{"compound": "TaV3C", "space_group": "C2/m, no. 12", "system": "rich: C", "method": "r2SCAN", "E_surf for the lowest-energy termination of the most easily formed face in the C-rich limit [J m-2]": 2.50, "work function Φ for the most stable facet and termination at the C-rich limit [eV]": 4.21}
{"compound": "Ti5WC6", "space_group": "C2/m, no. 12", "method": "r2SCAN", "E_surf for the lowest-energy termination of the most easily formed face in the C-rich limit [J m-2]": 1.61, "work function Φ for the most stable facet and termination at the C-rich limit [eV]": 3.96}
{"compound": "Y3CBi", "space_group": "Cmmm, no. 65", "method": "r2SCAN", "E_surf for the lowest-energy termination of the most easily formed face in the C-rich limit [J m-2]": 0.51, "work function Φ for the most stable facet and termination at the C-rich limit [eV]": 3.78}
{"compound": "Zr2Ta2C3", "space_group": "C2/m, no. 12", "method": "r2SCAN", "E_surf for the lowest-energy termination of the most easily formed face in the C-rich limit [J m-2]": 2.38}